Simulation summary

| compound | system | method | remark | result |
|---|---|---|---|---|
| gaseous ReF5 | - | ωB97M-V//PBE0-D3(BJ) | - | multiplicity of the most stable spin state 3 |
| gaseous AsF | - | ωB97M-V//PBE0-D3(BJ) | - | multiplicity of the most stable spin state 3 |
| gaseous Ir(C5Me5)(C2H4)2 | - | ωB97M-V//PBE0-D3(BJ) | - | multiplicity of the most stable spin state 1 |
| gaseous RuF6 | - | ωB97M-V//PBE0-D3(BJ) | - | multiplicity of the most stable spin state 3 |
| gaseous HCS⁻ | anion of: thioformyl radical | ωB97M-V//ωB97X-D3(BJ) | - | GS spin multiplicity 1 |
| gaseous MoCp(OH) | name: (cyclopentadienyl)(hydroxo)molybdenum | ωB97M-V//ωB97X-D3(BJ) | - | GS spin multiplicity 3 |
| gaseous BH(CO)⁻ | anion of: carbonylhydridoboron | ωB97M-V//ωB97X-D3(BJ) | - | GS spin multiplicity 2 |
| gaseous Ir(dmae)⁻ | anion of: (2-dimethylaminoethoxo)iridium | ωB97M-V//ωB97X-D3(BJ) | a ground state's spin is unsure | GS spin multiplicity 4 |